According to PET-OMAD-S (machine-learned potential), Sc5PdZn4 (P4/mmm) has a minimum optical phonon frequency ω_min at the Γ point (imaginary modes negative) of 64.80 cm-1.

According to PET-MAD-S 1.6 (machine-learned potential), zinc hexafluorotitanate (Fm-3m) has a minimum optical phonon frequency ω_min at the Γ point (imaginary modes negative) of -37.96 cm-1.

According to PBEsol, BaFI (P4/nmm) (on the lattice of BaFBr) has a minimum optical phonon frequency ω_min at the Γ point (imaginary modes negative) of 75.37 cm-1, an average electronic part of the relative permittivity of 4.224, a direction-averaged n(0) of 2.055 and a birefringence Δn (n_e − n_o) of -0.055.

At the r2SCAN+D3(BJ) level, C2H6N4Se2 (P21/c) (at 1.5 GPa) shows a minimum optical phonon frequency ω_min at the Γ point (imaginary modes negative) of 58.05 cm-1.

According to PBEsol, Mg2ScPd3 (P4/mmm) has a minimum optical phonon frequency ω_min at the Γ point (imaginary modes negative) of 90.53 cm-1.

At the PET-OMAD-S (machine-learned potential) level, Ca3Cd2AsP3 (Cm) shows a minimum optical phonon frequency ω_min at the Γ point (imaginary modes negative) of 75.40 cm-1.

According to PET-OMat-S (machine-learned potential), Mn2Rh3Ge (P63/mmc) (remark: not the ground state) has a minimum optical phonon frequency ω_min at the Γ point (imaginary modes negative) of -71.31 cm-1.

According to MACE-MPA-0+D3(BJ) (machine-learned potential), C22H19NOSe (P1) has a minimum optical phonon frequency ω_min at the Γ point (imaginary modes negative) of 33.60 cm-1.

At the SevenNet-0 (machine-learned potential) level, NaMnAsO4 (I-4) shows a minimum optical phonon frequency ω_min at the Γ point (imaginary modes negative) of 118.4 cm-1.

According to PET-OMat-S (machine-learned potential), FeSn5 (I4/mcm) has a minimum optical phonon frequency ω_min at the Γ point (imaginary modes negative) of 16.29 cm-1.

At the SevenNet-0 (machine-learned potential) level, V6SnPb (Pm-3) shows a minimum optical phonon frequency ω_min at the Γ point (imaginary modes negative) of 66.59 cm-1.

According to PBEsol, Li2MnCl4 (I-4) has a minimum optical phonon frequency ω_min at the Γ point (imaginary modes negative) of 73.64 cm-1.

According to PET-OMat-S (machine-learned potential), TaCo4Si5 (P4/mmm) has a minimum optical phonon frequency ω_min at the Γ point (imaginary modes negative) of 52.46 cm-1.

At the MACE-MPA-0 (machine-learned potential) level, Al3PtAu2 (P4/mmm) (remark: doubtful: it relaxed to a cell whose proportions differ from the given one's by over 8%) shows a minimum optical phonon frequency ω_min at the Γ point (imaginary modes negative) of 32.78 cm-1.

At the MACE-MPA-0 (machine-learned potential) level, TaIr8 (I4/mmm) shows a minimum optical phonon frequency ω_min at the Γ point (imaginary modes negative) of 97.18 cm-1.

At the rVV10 level, C18H10O4 (P-1) shows a minimum optical phonon frequency ω_min at the Γ point (imaginary modes negative) of 56.21 cm-1.